crystal; case; method; remark; result
Mo(PhEt) adsorbed on Mo(111); PhEt: ethylbenzene; r2SCAN+rVV10//rev-vdW-DF2; the same calculation in rev-vdW-DF2 missed its lab check; ΔEf (vs. Mo(s), CH₄(g), H₂(g)) 5.88 eV
missing O atom near the interface of amorphous Al₂O₃ with amorphous In₃GaZn₂O₈; depth 6.7 Å in a-In₃GaZn₂O₈ from interface 2, site with 4 In bonds, Fermi level at the a-In₃GaZn₂O₈ valence-band maximum, referenced to O₂ molecules; HISS; "one site in one model; the defect moves or rebonds away from this site; not converged with the cell's size; a lower structure may be missing; not checked against measurements"; ΔEf, charge state +2 -4.17 eV
B adatom on Al/Ir-terminated IrAl(110); -; optB88-vdW//rev-vdW-DF2; the same calculation in rev-vdW-DF2 missed its lab check; ΔEf [BH₃(g)/H₂(g) reference] -0.83 eV
MoNBr2 adsorbed on Mo/N-terminated β-Mo2N(001); -; optB88-vdW//rev-vdW-DF2; "the same calculation in rev-vdW-DF2 missed its lab check; some starts fell apart, so it may be short-lived"; energy of formation from Mo(s), HBr(g), NH₃(g) and H₂(g) -3.45 eV